crystal & space group & case & functional & remark & result \\
\hline
kyanite (Al2SiO5) & - & point defect Cl_O, site 2i at 0.32 0.12 0.32, in the growth that favours it most & r²SCAN with HSE06 band edges & further charges may be stable & formation energy (charge +1, Fermi level at VBM) -1.05 eV; formation energy (charge -1, Fermi level at VBM) 12.89 eV \\
Ag1 Cu2 Nb1 Se4 & P-42m & point defect H_i, in the growth that favours it most & r²SCAN+rVV10 with HSE06 band edges & - & formation energy (charge +1, Fermi level at VBM) 1.18 eV; formation energy (charge -1, Fermi level at VBM) 3.32 eV \\
ZnO (zinc monoxide) & - & Na_Zn–F_O center & HSE06 & shallow levels aren't counted & charge state stable across the entire band gap 0 e \\
CsSbF4 (cesium tetrafluoroantimonate) & Pbam & (110) surface, Cs-terminated, with F beneath & r²SCAN & - & surface energy γ 0.21 J m⁻² \\
eta-Ti4Cu2O & - & neutral point defect V_Ti, site 16c at 0 0 0, Ti-rich & r²SCAN & - & formation energy without structural relaxation 2.60 eV; variation of the total magnetic moment 0.6 μB \\
wurtzite beryllium monoxide & P63mc & point defect S_O & HSE06 & further charges may be stable & full width at half maximum of the emission band at room temperature for electron capture at charge +1 0.89 eV \\
Ag1 Sn1 Y1 & P63mc & (10-12) surface, Sn-terminated, with Ag and 2 Y beneath & r²SCAN & - & vacuum work function 4.00 eV \\
In2 O9 Sc4 & P-3c1 & point defect Sc_i & HSE06 & further charges may be stable & E(3+/2+) - E_VBM 3.92 eV; E_CBM - E(3+/2+) 1.51 eV; E(2+/+) - E_VBM 4.88 eV; E_CBM - E(2+/+) 0.55 eV \\